Calculated properties

Compound  Symmetry  Theory  Calculated band gap [eV]
monoclinic NaAgFeBr4  P2/m, No. 10  HISS  4.41